When Ta$_3$DyS$_6$ (P6$_3$22) (temperature: 300) is calculated with Boltzmann equation in r2SCAN, the r²SCAN-calculated mean κ$_{ph}$ at room temperature is 11.2 W/mK, the lowest directional κ$_L$ at room temperature (r2SCAN, phonon BTE) is 5.38 W/mK, the lattice thermal conductivity anisotropy ratio κ$_{max}$/κ$_{min}$ at room temperature (BTE, r2SCAN) is 2.63, the average phonon linewidth-to-frequency ratio at room temperature from the Boltzmann transport equation with r2SCAN is 0.31 % and the fractional contribution of intermode tunnelling to κ$_{ph}$ at room temperature from the phonon Boltzmann equation in r2SCAN is 1.16 %. We ran Boltzmann equation in r2SCAN on Ge3P4 (P-43m) (temperature: 300) and found that its r²SCAN-calculated mean κ$_{ph}$ at room temperature is 24.6 W/mK, its lowest directional κ$_L$ at room temperature (r2SCAN, phonon BTE) is 24.60 W/mK, its lattice thermal conductivity anisotropy ratio κ$_{max}$/κ$_{min}$ at room temperature (BTE, r2SCAN) is 1.00, its average phonon linewidth-to-frequency ratio at room temperature from the Boltzmann transport equation with r2SCAN is 0.28 % and its fractional contribution of intermode tunnelling to κ$_{ph}$ at room temperature from the phonon Boltzmann equation in r2SCAN is 0.46 %. When LaHfSi4C2N5 (Cmc21, orthorhombic) (temperature: 300) is calculated with Boltzmann equation in r2SCAN, the r²SCAN-calculated mean κ$_{ph}$ at room temperature is 4.47 W/mK, the lowest directional κ$_L$ at room temperature (r2SCAN, phonon BTE) is 4.04 W/mK, the lattice thermal conductivity anisotropy ratio κ$_{max}$/κ$_{min}$ at room temperature (BTE, r2SCAN) is 1.18, the mean relative phonon linewidth at room temperature (r2SCAN) is 1.4 % and the fractional contribution of intermode tunnelling to κ$_{ph}$ at room temperature from the phonon Boltzmann equation in r2SCAN is 8.45 %. When Ba1 O5 Pt1 Sm2 (P4/mbm, tetragonal) (temperature: 300) is calculated with Boltzmann equation in r2SCAN, the r²SCAN-calculated mean κ$_{ph}$ at room temperature is 3.16 W/mK, the lowest directional κ$_L$ at room temperature (r2SCAN, phonon BTE) is 2.90 W/mK, the lattice thermal conductivity anisotropy ratio κ$_{max}$/κ$_{min}$ at room temperature (BTE, r2SCAN) is 1.27, the mean relative phonon linewidth at room temperature (r2SCAN) is 2.9 % and the fractional contribution of intermode tunnelling to κ$_{ph}$ at room temperature from the phonon Boltzmann equation in r2SCAN is 14.00 %.